{"formula": "low-density a-InGaZnO4 (ρ = 5.53 g/cm³)", "case": "O atom (bonded to 1 In, 1 Ga and 1 Zn; 3.26 Å from the defect) at an O vacancy (charge +2; the missing O was bonded to 2 In and 2 Ga; nearest metals In at 2.3 Å, Ga at 2.5 Å, In at 2.6 Å, Ga at 3.0 Å and Ga at 3.3 Å)", "xc": "r2SCAN meta-GGA", "remark": "such values missed their lab check; a learned potential made the glass", "¹⁷O C_Q [MHz]": 5.38, "quadrupolar asymmetry": 0.42}
{"formula": "amorphous mixed oxide of indium, gallium and zinc in the atomic proportions 2:1:1", "case": "O atom (bonded to 2 In and 2 Zn at 1.97 to 2.24 Å), defect-free, quenched sample 5", "xc": "LAK on r2SCAN geometries", "remark": "such values missed their lab check; a learned potential made the glass", "¹⁷O C_Q [MHz]": -1.95}
{"formula": "amorphous mixed oxide of indium, gallium and zinc in the atomic proportions 1:4:1", "case": "O atom (bonded to 3 Ga; 3.88 Å from the defect) (the lower in coupling of 2 such) at interstitial H (charge +1; as a hydroxyl; nearest metals In at 2.4 Å, Ga at 2.5 Å, Ga at 2.6 Å, Ga at 2.8 Å and Ga at 3.0 Å)", "xc": "HSE06 on r2SCAN geometries", "remark": "such values missed their lab check; a learned potential made the glass", "¹⁷O C_Q [MHz]": 5.14}
{"formula": "amorphous mixed oxide of indium, gallium and zinc in the atomic proportions 4:1:1", "case": "O atom (bonded to 2 In and 1 Ga; 3.87 Å from the defect) at an O vacancy (charge +2; the missing O was bonded to 4 In; nearest metals In at 2.2 Å, In at 2.2 Å, In at 2.7 Å, In at 3.4 Å and In at 3.7 Å)", "xc": "LAK on r2SCAN geometries", "remark": "such values missed their lab check; a learned potential made the glass; includes a lasting rearrangement of the glass", "¹⁷O C_Q [MHz]": 3.81}
{"formula": "a-Ga2O3", "case": "O atom (bonded to 3 Ga; 3.51 Å from the defect) at an O vacancy holding one H (charge -1; as H on metal; the missing O was bonded to 4 Ga; nearest metals Ga at 1.2 Å, Ga at 1.5 Å, Ga at 3.2 Å, Ga at 3.4 Å and Ga at 3.4 Å)", "xc": "LAK on r2SCAN geometries", "remark": "such values missed their lab check; a learned potential made the glass; metals trap two of the electrons, and in HSE06 such forms are almost never as stable as charge +1", "¹⁷O C_Q [MHz]": 3.81}
{"formula": "amorphous mixed oxide of indium, gallium and zinc in the atomic proportions 3:1:2", "case": "O atom (bonded to 1 In, 1 Ga and 2 Zn; 2.89 Å from the defect) at an O vacancy holding one H (charge +1; as H on metal; the missing O was bonded to 2 In, 1 Ga and 1 Zn; nearest metals Zn at 2.0 Å, In at 2.1 Å, Ga at 2.3 Å, In at 2.5 Å and Zn at 3.2 Å)", "xc": "HSE06 on r2SCAN geometries", "remark": "such values missed their lab check; a learned potential made the glass", "¹⁷O C_Q [MHz]": -2.17}
{"formula": "amorphous mixed oxide of indium, gallium and zinc in the atomic proportions 1:1:2", "case": "O atom (bonded to 2 In and 1 Ga; 2.91 Å from the defect) at an O vacancy (charge +2; the missing O was bonded to 1 In, 1 Ga and 2 Zn; nearest metals Zn at 2.4 Å, In at 2.4 Å, Zn at 2.6 Å, Ga at 2.8 Å and Ga at 3.6 Å)", "xc": "r2SCAN meta-GGA", "remark": "such values missed their lab check; a learned potential made the glass; includes a lasting rearrangement of the glass", "¹⁷O C_Q [MHz]": -5.09, "quadrupolar asymmetry": 0.78}
{"formula": "a-GaZnO (Ga:Zn = 1:5)", "case": "O atom (bonded to 1 Ga and 3 Zn; to 1 Ga and 2 Zn without the defect; 3.67 Å from the defect) at an O vacancy (charge +2; the missing O was bonded to 4 Zn; nearest metals Zn at 2.4 Å, Zn at 2.5 Å, Zn at 2.5 Å, Zn at 2.7 Å and Zn at 3.6 Å)", "xc": "r2SCAN meta-GGA", "remark": "such values missed their lab check; a learned potential made the glass", "¹⁷O C_Q [MHz]": -2.75, "quadrupolar asymmetry": 0.54}
{"formula": "amorphous mixed oxide of indium, gallium and zinc in the atomic proportions 2:2:1", "case": "O atom (bonded to 1 In and 2 Zn; 3.81 Å from the defect) at interstitial H (charge -1; as a hydroxyl; nearest metals Ga at 2.4 Å, In at 2.6 Å, In at 2.7 Å, In at 3.2 Å and In at 3.2 Å)", "xc": "r2SCAN meta-GGA", "remark": "such values missed their lab check; a learned potential made the glass; metals trap two of the electrons, and in HSE06 such forms are almost never as stable as charge +1; includes a lasting rearrangement of the glass", "¹⁷O C_Q [MHz]": 4.06, "quadrupolar asymmetry": 0.80}
{"formula": "amorphous mixed oxide of indium, gallium and zinc in the atomic proportions 1:3:6", "case": "O atom (bonded to 4 Zn; 3.65 Å from the defect) at an O vacancy holding one H (charge -1; as H on metal; the missing O was bonded to 1 Ga and 3 Zn; nearest metals Ga at 1.8 Å, Zn at 1.9 Å, Zn at 2.2 Å, Zn at 2.6 Å and Zn at 3.3 Å)", "xc": "HSE06 on r2SCAN geometries", "remark": "such values missed their lab check; a learned potential made the glass; metals trap two of the electrons, and in HSE06 such forms are almost never as stable as charge +1", "¹⁷O C_Q [MHz]": 2.56}
{"formula": "amorphous mixed oxide of indium, gallium and zinc in the atomic proportions 2:1:2", "case": "O atom (bonded to 1 In and 2 Ga at 1.85 to 2.28 Å), defect-free, quenched sample 3", "xc": "r2SCAN with semicore states", "remark": "such values missed their lab check; a learned potential made the glass; the sign means little, as η is near 1", "¹⁷O C_Q [MHz]": -3.71}
{"formula": "a-InZnO (In:Zn = 1:3)", "case": "O atom (bonded to 1 In and 3 Zn at 1.93 to 2.10 Å), defect-free, quenched sample 1", "xc": "HSE06 on r2SCAN geometries", "remark": "such values missed their lab check; a learned potential made the glass", "¹⁷O C_Q [MHz]": -1.98}
{"formula": "amorphous mixed oxide of indium, gallium and zinc in the atomic proportions 2:1:3", "case": "O atom (bonded to 2 In and 2 Zn; to 3 In and 2 Zn without the defect; 3.16 Å from the defect) at an O vacancy holding one H (charge -1; as H on metal; the missing O was bonded to 1 In and 2 Zn; nearest metals Zn at 1.9 Å, Zn at 2.2 Å, In at 2.4 Å, In at 2.8 Å and Zn at 3.1 Å)", "xc": "r2SCAN meta-GGA", "remark": "such values missed their lab check; a learned potential made the glass; it may ionize in a larger cell; metals trap two of the electrons, and in HSE06 such forms are almost never as stable as charge +1; the sign means little, as η is near 1", "¹⁷O C_Q [MHz]": 1.79, "quadrupolar asymmetry": 0.99}
{"formula": "amorphous In-Ga-Zn oxide (In:Ga:Zn = 4:2:3)", "case": "O atom (bonded to 2 In and 2 Zn; 3.59 Å from the defect) at an O vacancy holding one H (charge +1; as H on metal; the missing O was bonded to 1 In, 1 Ga and 1 Zn; nearest metals Ga at 1.8 Å, In at 2.1 Å, Zn at 2.4 Å, In at 3.2 Å and Zn at 3.3 Å)", "xc": "LAK on r2SCAN geometries", "remark": "such values missed their lab check; a learned potential made the glass", "¹⁷O C_Q [MHz]": 2.29}
{"formula": "amorphous mixed oxide of indium, gallium and zinc in the atomic proportions 1:3:2", "case": "O atom (bonded to 1 Ga and 3 Zn; to 1 Ga and 2 Zn without the defect; 2.68 Å from the defect) at an O vacancy (charge +2; the missing O was bonded to 3 Ga; nearest metals Ga at 1.7 Å, Ga at 1.9 Å, Zn at 3.1 Å, Zn at 3.3 Å and Ga at 3.4 Å)", "xc": "r2SCAN meta-GGA", "remark": "such values missed their lab check; a learned potential made the glass; includes a lasting rearrangement of the glass", "¹⁷O C_Q [MHz]": 3.64, "quadrupolar asymmetry": 0.75}
{"formula": "amorphous mixed oxide of indium, gallium and zinc in the atomic proportions 10:1:1", "case": "O atom (bonded to 1 In and 2 Ga at 1.84 to 2.15 Å), defect-free, quenched sample 4", "xc": "LAK on r2SCAN geometries", "remark": "such values missed their lab check; a learned potential made the glass", "¹⁷O C_Q [MHz]": 4.91}
{"formula": "amorphous mixed oxide of indium, gallium and zinc in the atomic proportions 3:2:1", "case": "O atom (bonded to 1 In and 2 Ga; 2.53 Å from the defect) at an O vacancy holding one H (charge -1; as H on metal; the missing O was bonded to 2 In and 2 Ga; nearest metals In at 2.0 Å, In at 2.3 Å, Ga at 2.3 Å, Ga at 2.3 Å and In at 2.9 Å)", "xc": "HSE06 on r2SCAN geometries", "remark": "such values missed their lab check; a learned potential made the glass; it may ionize in a larger cell; metals trap two of the electrons, and in HSE06 such forms are almost never as stable as charge +1", "¹⁷O C_Q [MHz]": 3.89}
{"formula": "a-InGaO (In:Ga = 3:1)", "case": "O atom (bonded to 4 In; 3.61 Å from the defect) at an O vacancy (charge +2; the missing O was bonded to 4 In; nearest metals In at 2.0 Å, In at 2.2 Å, In at 2.3 Å, In at 3.0 Å and Ga at 3.2 Å)", "xc": "LAK on r2SCAN geometries", "remark": "such values missed their lab check; a learned potential made the glass", "¹⁷O C_Q [MHz]": 1.71}
{"formula": "a-In2O3", "case": "O atom (bonded to 3 In; 3.42 Å from the defect) at interstitial H (charge +1; as a hydroxyl; nearest metals In at 2.5 Å, In at 2.6 Å, In at 2.7 Å, In at 2.8 Å and In at 3.0 Å)", "xc": "r2SCAN meta-GGA", "remark": "such values missed their lab check; a learned potential made the glass", "¹⁷O C_Q [MHz]": 5.59, "quadrupolar asymmetry": 0.64}
{"formula": "a-GaZnO (Ga:Zn = 5:1)", "case": "O atom (bonded to 4 Ga; to 3 Ga without the defect; 2.92 Å from the defect) at an O vacancy (charge 0; the missing O was bonded to 3 Ga; nearest metals Ga at 1.4 Å, Ga at 1.5 Å, Ga at 2.1 Å, Ga at 3.2 Å and Ga at 3.3 Å)", "xc": "LAK on r2SCAN geometries", "remark": "such values missed their lab check; a learned potential made the glass", "¹⁷O C_Q [MHz]": 3.32}
{"formula": "amorphous mixed oxide of indium, gallium and zinc in the atomic proportions 3:1:1", "case": "O atom (bonded to 3 In and 1 Zn; 3.37 Å from the defect) at an O vacancy holding one H (charge +1; as H on metal; the missing O was bonded to 1 In and 3 Zn; nearest metals In at 2.0 Å, Zn at 2.1 Å, Zn at 2.2 Å, Zn at 2.7 Å and Zn at 3.2 Å)", "xc": "r2SCAN meta-GGA", "remark": "such values missed their lab check; a learned potential made the glass", "¹⁷O C_Q [MHz]": 2.55, "quadrupolar asymmetry": 0.49}
{"formula": "amorphous mixed oxide of indium, gallium and zinc in the atomic proportions 1:1:4", "case": "O atom (bonded to 1 Ga and 3 Zn; 2.95 Å from the defect) at an O vacancy (charge 0; the missing O was bonded to 1 In and 3 Zn; nearest metals Zn at 1.5 Å, Zn at 1.7 Å, In at 1.9 Å, Zn at 2.5 Å and Zn at 3.6 Å)", "xc": "r2SCAN meta-GGA", "remark": "such values missed their lab check; a learned potential made the glass", "¹⁷O C_Q [MHz]": -2.99, "quadrupolar asymmetry": 0.58}
{"formula": "a-InGaO (In:Ga = 1:5)", "case": "O atom (bonded to 3 Ga; 3.69 Å from the defect) at interstitial H (charge +1; as a hydroxyl; nearest metals Ga at 2.3 Å, Ga at 2.4 Å, Ga at 2.5 Å, Ga at 2.8 Å and Ga at 3.4 Å)", "xc": "LAK on r2SCAN geometries", "remark": "such values missed their lab check; a learned potential made the glass; includes a lasting rearrangement of the glass", "¹⁷O C_Q [MHz]": 5.68}
{"formula": "amorphous In-Ga oxide (In:Ga = 1:1)", "case": "O atom (bonded to 3 In at 2.03 to 2.14 Å), defect-free, quenched sample 3", "xc": "r2SCAN with semicore states", "remark": "such values missed their lab check; a learned potential made the glass", "¹⁷O C_Q [MHz]": 4.31}
{"formula": "amorphous mixed oxide of indium, gallium and zinc in the atomic proportions 2:3:1", "case": "O atom (bonded to 1 In and 2 Ga; 3.41 Å from the defect) at interstitial H (charge -1; as a hydroxyl; nearest metals Ga at 2.5 Å, Ga at 2.7 Å, In at 2.8 Å, In at 3.0 Å and Ga at 3.2 Å)", "xc": "r2SCAN meta-GGA", "remark": "such values missed their lab check; a learned potential made the glass; it may ionize in a larger cell; metals trap two of the electrons, and in HSE06 such forms are almost never as stable as charge +1", "¹⁷O C_Q [MHz]": 4.44, "quadrupolar asymmetry": 0.66}
{"formula": "a-InZnO (In:Zn = 1:5)", "case": "O atom (bonded to 4 Zn; 3.12 Å from the defect) at an O vacancy holding one H (charge +1; as H on metal; the missing O was bonded to 4 Zn; nearest metals Zn at 1.9 Å, Zn at 2.0 Å, Zn at 2.0 Å, Zn at 2.8 Å and Zn at 3.1 Å)", "xc": "HSE06 on r2SCAN geometries", "remark": "such values missed their lab check; a learned potential made the glass", "¹⁷O C_Q [MHz]": 3.54}
{"formula": "amorphous In-Zn oxide (In:Zn = 1:2)", "case": "O atom (bonded to 1 In and 3 Zn at 1.98 to 2.24 Å), defect-free, quenched sample 2", "xc": "r2SCAN with semicore states", "remark": "such values missed their lab check; a learned potential made the glass", "¹⁷O C_Q [MHz]": 1.28}
{"formula": "a-InZnO (In:Zn = 1:1)", "case": "O atom (bonded to 1 In and 3 Zn at 1.93 to 2.13 Å), defect-free, quenched sample 2", "xc": "r2SCAN with semicore states", "remark": "such values missed their lab check; a learned potential made the glass", "¹⁷O C_Q [MHz]": -1.10}
{"formula": "amorphous mixed oxide of indium, gallium and zinc in the atomic proportions 1:2:1", "case": "O atom (bonded to 1 Ga and 3 Zn; 2.78 Å from the defect) at interstitial H (charge -1; as H on metal; nearest metals Zn at 1.7 Å, In at 2.0 Å, In at 2.6 Å, Zn at 3.0 Å and Ga at 3.1 Å)", "xc": "r2SCAN meta-GGA", "remark": "such values missed their lab check; a learned potential made the glass; usually not the lowest form at this charge; the sign means little, as η is near 1", "¹⁷O C_Q [MHz]": 1.87, "quadrupolar asymmetry": 0.93}
{"formula": "a-InGaO (In:Ga = 2:1)", "case": "O atom (bonded to 2 In and 1 Ga; 3.71 Å from the defect) at interstitial H (charge +1; as a hydroxyl; nearest metals Ga at 2.4 Å, In at 2.7 Å, Ga at 2.8 Å, Ga at 3.0 Å and In at 3.2 Å)", "xc": "r2SCAN meta-GGA", "remark": "such values missed their lab check; a learned potential made the glass", "¹⁷O C_Q [MHz]": 5.12, "quadrupolar asymmetry": 0.32}
{"formula": "amorphous In-Ga-Zn oxide (In:Ga:Zn = 5:1:6)", "case": "O atom (bonded to 1 In and 3 Zn; 3.08 Å from the defect) at an O vacancy (charge 0; the missing O was bonded to 4 In; nearest metals In at 1.5 Å, In at 2.1 Å, In at 2.2 Å, In at 2.6 Å and Zn at 3.7 Å)", "xc": "LAK on r2SCAN geometries", "remark": "such values missed their lab check; a learned potential made the glass", "¹⁷O C_Q [MHz]": -2.08}
{"formula": "amorphous mixed oxide of indium, gallium and zinc in the atomic proportions 5:1:3", "case": "O atom (bonded to 3 In and 1 Zn; 3.35 Å from the defect) at interstitial H (charge +1; as a hydroxyl; nearest metals In at 2.6 Å, Zn at 2.6 Å, In at 2.6 Å, In at 2.6 Å and In at 2.7 Å)", "xc": "LAK on r2SCAN geometries", "remark": "such values missed their lab check; a learned potential made the glass; the sign means little, as η is near 1", "¹⁷O C_Q [MHz]": -1.34}